substitutional antimony impurity at the amorphous-Ti0.50Si0.50-on-Si contact (sample 17, atomic plane 2, Si site 3, first shell of 1 Ti and 4 Si); a tunnelling model on HSE06+SOC; log₁₀ of the contact resistance-area product in Ω·cm² -9.15
substitutional sulfur impurity at the amorphous-Ti0.33Si0.67-on-Si contact (sample 1, atomic plane 1, Si site 1, first shell of 2 Ti and 3 Si); a tunnelling model on r2SCAN (VASP, relaxed); log₁₀ of the contact resistance-area product in Ω·cm² -9.28
P for Si in the film (site 1, with 2 Ge and 2 Si as neighbours) at a contact of amorphous Ti0.50(Si,Ge)0.50 on Si0.5Ge0.5, sample 11; a tunnelling model on r2SCAN (VASP, relaxed); log₁₀ of the contact resistance-area product in Ω·cm² -8.95
Se_Si impurity at film site 6 in wide sample 3 of the Si/a-Ti0.50Si0.50 interface (local coordination 7 Ti + 2 Si); a tunnelling model on r2SCAN (VASP, relaxed); log₁₀ of the contact resistance-area product in Ω·cm² -9.31
As_Si at the a-Ti0.50Si0.50/Si contact (plane 5, site 1, 4 Si neighbours, wide sample 1); a tunnelling model on r2SCAN (VASP, relaxed, k points: 3); log₁₀ of the contact resistance-area product in Ω·cm² -9.50
Al substituting for Si in plane 4 (site 1, 4 Si neighbors) at the a-Mo0.33Si0.67/Si interface, sample 3; a tunnelling model on r2SCAN (VASP, relaxed, force limit: 0.01); log₁₀ of the contact resistance-area product in Ω·cm² -9.41
gallium dopant replacing silicon at film site 5, next to 6 Ti and 3 Si atoms, in sample 2 of an amorphous Ti0.50Si0.50 contact to silicon; a tunnelling model on HSE06+SOC; log₁₀ of the contact resistance-area product in Ω·cm² -8.09
Ga substituting for Si in plane 3 (site 1, 4 Si neighbors) at the a-Co0.50Si0.50/Si interface, sample 3; a tunnelling model on HSE06 (our DFT code, unrelaxed); log₁₀ of the contact resistance-area product in Ω·cm² -9.27
Sb for Si in plane 2 (site 1, with 4 Si as neighbours) at a contact of amorphous Co0.50Si0.50 on Si, sample 4; a tunnelling model on r2SCAN (VASP, relaxed, force limit: 0.01); log₁₀ of the contact resistance-area product in Ω·cm² -9.31
B_Si at the a-Ti0.33(Si,Ge)0.67/Si0.5Ge0.5 contact (sample 4, plane 5, site 1, neighbours: 1 Ge, 3 Si); a tunnelling model on r2SCAN (VASP, relaxed, k points: 6); log₁₀ of the contact resistance-area product in Ω·cm² -9.44
P substituting for Si in plane 3 (site 1, 4 Si neighbors) at the a-Ti0.33Si0.67/Si interface, sample 4; a tunnelling model on HSE06+SOC; log₁₀ of the contact resistance-area product in Ω·cm² -9.45
Sn-on-Ge defect in atomic layer 2 (site 5, next to 3 Ge and 1 Si atoms) of the Si0.5Ge0.5/amorphous Ti0.50(Si,Ge)0.50 junction, wide sample 9; a tunnelling model on r2SCAN (VASP, relaxed); log₁₀ of the contact resistance-area product in Ω·cm² -8.85
Al for Si in plane 2 (site 3, with 4 Si as neighbours) at a contact of amorphous Ni0.50Si0.50 on Si, sample 4; a tunnelling model on HSE06+SOC; log₁₀ of the contact resistance-area product in Ω·cm² -9.29
In substituting for Si in plane 3 (site 1, 4 Si neighbors) at the a-Ti0.50Si0.50/Si interface, sample 3; a tunnelling model on r2SCAN (VASP, relaxed, spin orbit: False); log₁₀ of the contact resistance-area product in Ω·cm² -8.86
substitutional indium impurity at the amorphous-Hf0.50Si0.50-on-Si contact (sample 3, atomic plane 2, Si site 1, first shell of 1 Hf and 4 Si); a tunnelling model on r2SCAN (VASP, relaxed); log₁₀ of the contact resistance-area product in Ω·cm² -8.84
gallium dopant occupying germanium site 3, surrounded by 4 Ti, 2 Ge and 1 Si, in the film of an a-Ti0.50(Si,Ge)0.50-on-Si0.5Ge0.5 contact (sample 4); a tunnelling model on r2SCAN (our DFT code, unrelaxed); log₁₀ of the contact resistance-area product in Ω·cm² -9.06